Crystal & Symmetry & System & Method & Remark & Result & measured \\
\hline
rock-salt TiN & Fm-3m & +1% biaxial strain in the (110) plane & PBEsol & - & D(E) averaged from about 0.2 eV below to about 0.2 eV above E_F 0.412 states/eV per atom; Fermi-surface average of v_F 7.160 10⁵ m/s; direction-averaged Drude plasma frequency 7.817 eV; (ρλ)_avg over directions 6.023 10⁻¹⁶ Ω m²; strain-induced change in total energy 3.452 meV per atom; average of the two in-plane principal stresses (tension taken as positive) 5.976 GPa & unstrained TiN (Fm-3m): plasma energy = 7 eV \\
ZnCdSe₂ & P-4m2 & -3% axial strain in the [001] direction & PBEsol & doubtful & ⟨ε_⊥⟩ 1.123 % & - \\
hexagonal Na3Sb & P63/mmc & - & r2SCAN & - & density 2.728 g/cm3; average nearest-neighbor distance ⟨d_NN⟩ 3.112 Å; lattice constant a 5.319 Å; c-axis lattice parameter 9.478 Å; d_avg (Na site to first-shell neighbours) 3.380 Å & density = 2.68 g/cm³ (hexagonal, calculated from X-ray cell), a = 5.366 Å (Na3As type) \\
epsilon-TiH2 & I4/mmm & - & LDA & - & stiffness matrix element C33 177.7 GPa; stiffness matrix element C44 22.26 GPa; ν_H 0.419; polycrystalline longitudinal elastic wave velocity v_l 6.946 km s⁻¹; polycrystalline transverse sound velocity 2.589 km s⁻¹; Debye temperature from elastic wave velocities 461.8 K & - \\
TaN & P63/mmc & - & PBE & - & formation energy -0.92 eV per atom & TaN (phase not stated): formation enthalpy = -58.2 kcal/mol (298 K) \\
GaBPSb & P3m1 & - & LDA & - & volume 18.8 A^3/atom & - \\
TaZrGe₂ & R-3m & - & PBE & - & volume 19.3 A^3/atom & - \\
Al₂GaInN₄ & I-4 & - & LDA & - & calculated E_g^dir 2.248 eV & - \\
TaMoN2 & P-6m2 & - & r2SCAN & - & volume 10.4 A^3/atom & - \\
Al2La & Fd-3m & on the lattice of Mg2La & PBEsol & - & average nearest-neighbor distance ⟨d_NN⟩ 3.244 Å; mean bond length between the Al site and its 6 nearest neighbours 3.068 Å & - \\
Al₂GaAs₃ & P3m1 & - & PET-OMat-S+D3(BJ) (machine-learned potential) & - & volume 22.8 A^3/atom & - \\
BN & F-43m & +3% biaxial strain in the (001) plane & GW (G0W0 from PBE) & - & calculated energy band gap 5.23 eV & unstrained BN (zincblende, F-43m): band gap = 6.4 eV (300 K) \\